{"compound": "chalcopyrite zinc silicon diphosphide", "method": "r2SCAN+rVV10", "rigidity modulus [GPa]": 60, "Young's modulus [GPa]": 149}
{"compound": "RbK3Mg2Sb2", "space_group": "P4mm, No. 99", "method": "r2SCAN", "rigidity modulus [GPa]": 8, "Young's modulus [GPa]": 19}
{"compound": "BaPtH3", "space_group": "C2/c, No. 15", "method": "r2SCAN+rVV10", "rigidity modulus [GPa]": 15, "Young's modulus [GPa]": 39}
{"compound": "NaLiPbSnBi6", "space_group": "P3m1", "method": "r2SCAN+rVV10", "rigidity modulus [GPa]": 14, "Young's modulus [GPa]": 35}
{"compound": "RbTlCdSe3", "space_group": "C2/c", "method": "r2SCAN+rVV10", "rigidity modulus [GPa]": 9, "Young's modulus [GPa]": 24}
{"compound": "Ir4ZnAl3", "space_group": "Im-3m, No. 229", "method": "r2SCAN", "rigidity modulus [GPa]": 135, "Young's modulus [GPa]": 344}
{"compound": "MnCrNbO6", "space_group": "P42nm, No. 102", "method": "r2SCAN+U", "rigidity modulus [GPa]": 115, "Young's modulus [GPa]": 295}
{"compound": "BaCr2O4", "space_group": "Pmmn, No. 59", "method": "r2SCAN+U", "rigidity modulus [GPa]": 51, "Young's modulus [GPa]": 135}
{"compound": "Sr2Pb", "space_group": "Pnma, No. 62", "method": "r2SCAN", "rigidity modulus [GPa]": 15, "Young's modulus [GPa]": 38}
{"compound": "Sr4Hf2Ta9Fe10Sb11S4", "space_group": "I-4m2, No. 119", "method": "r2SCAN", "rigidity modulus [GPa]": 68, "Young's modulus [GPa]": 171}
{"compound": "MgPt", "space_group": "P4/mmm, No. 123", "method": "PBEsol", "rigidity modulus [GPa]": 66, "Young's modulus [GPa]": 171}
{"compound": "InNbO3", "space_group": "R-3", "method": "r2SCAN+rVV10", "rigidity modulus [GPa]": 22, "Young's modulus [GPa]": 55}
{"compound": "Be5PoTe4", "space_group": "I-4m2, No. 119", "method": "r2SCAN+rVV10", "rigidity modulus [GPa]": 41, "Young's modulus [GPa]": 100}
{"compound": "Zr2Rh", "space_group": "I4/mmm", "method": "PBEsol", "rigidity modulus [GPa]": 57, "Young's modulus [GPa]": 152}
{"compound": "indium(II) sulfide", "space_group": "R3m, No. 160", "method": "r2SCAN", "rigidity modulus [GPa]": 13, "Young's modulus [GPa]": 33}
{"compound": "ScSbTe3", "space_group": "R3m", "method": "r2SCAN+rVV10", "rigidity modulus [GPa]": 21, "Young's modulus [GPa]": 53}
{"compound": "Ni10Ge3O16", "space_group": "R-3m, No. 166", "method": "r2SCAN+U", "rigidity modulus [GPa]": 96, "Young's modulus [GPa]": 248}
{"compound": "Sr3Ga2P4", "space_group": "C2/c, No. 15", "method": "r2SCAN", "rigidity modulus [GPa]": 32, "Young's modulus [GPa]": 79}
{"compound": "La3CoO", "space_group": "Pnma", "method": "r2SCAN", "rigidity modulus [GPa]": 27, "Young's modulus [GPa]": 71}
{"compound": "TiP-type hafnium monophosphide", "space_group": "P63/mmc, No. 194", "method": "r2SCAN", "rigidity modulus [GPa]": 90, "Young's modulus [GPa]": 226}
{"compound": "NbGaSi", "space_group": "I41/amd, No. 141", "method": "r2SCAN", "rigidity modulus [GPa]": 114, "Young's modulus [GPa]": 276}
{"compound": "Nb2ReO3", "space_group": "P4/mmm, No. 123", "method": "r2SCAN", "rigidity modulus [GPa]": 144, "Young's modulus [GPa]": 368}
{"compound": "Li2HgGeSe4", "space_group": "P-42m", "method": "r2SCAN", "rigidity modulus [GPa]": 15, "Young's modulus [GPa]": 39}
{"compound": "PaMnC2", "space_group": "P4/nmm", "method": "r2SCAN", "rigidity modulus [GPa]": 129, "Young's modulus [GPa]": 327}
{"compound": "RuVO4", "space_group": "I41md, No. 109", "method": "r2SCAN", "rigidity modulus [GPa]": 90, "Young's modulus [GPa]": 241}
{"compound": "NiPtRh2O6", "space_group": "R3, No. 146", "method": "r2SCAN+U", "rigidity modulus [GPa]": 99, "Young's modulus [GPa]": 259}
{"compound": "Be(OH)2", "space_group": "P212121", "method": "r2SCAN", "rigidity modulus [GPa]": 39, "Young's modulus [GPa]": 97}
{"compound": "ScAlO3", "space_group": "R3m", "method": "r2SCAN", "rigidity modulus [GPa]": 105, "Young's modulus [GPa]": 270, "expt.": "ScAlO3 (perovskite, Pnma): shear modulus = 140 GPa (isotropic aggregate value)"}
{"compound": "Hg5Se4S", "space_group": "R3m, No. 160", "method": "r2SCAN+rVV10", "rigidity modulus [GPa]": 12, "Young's modulus [GPa]": 35}
{"compound": "Cu2Ta4O11", "space_group": "P212121, No. 19", "method": "r2SCAN+U", "rigidity modulus [GPa]": 44, "Young's modulus [GPa]": 123}
{"compound": "ZnIn2SnO6", "space_group": "R3, No. 146", "method": "r2SCAN", "rigidity modulus [GPa]": 62, "Young's modulus [GPa]": 166}
{"compound": "Hf4CN3", "space_group": "Cmmm, No. 65", "method": "r2SCAN", "rigidity modulus [GPa]": 184, "Young's modulus [GPa]": 451}